Calculated properties

Task: estimate the r²SCAN on r²SCAN+rVV10 geometries result for a Cl atom (in Cl5W; bonded to W; Cl-W 2.25 Å; one of 2 alike) of reacted WCl6 (split into Cl5W (on Ir and O) and Cl (on Ir)) on Ir(111), with a quarter layer of O in fcc hollows (2×2) (coverage 0.98 per nm²) (remark: other products may be lower).
Answer: Bader charge on Cl in the ground state -0.40 e, Bader charge on Cl in the core-hole state, including the charge of the hole 0.07 e and extra electrons in the adsorbate's Bader volumes with the core hole relative to the ground state (overestimate of charge transfer) 0.92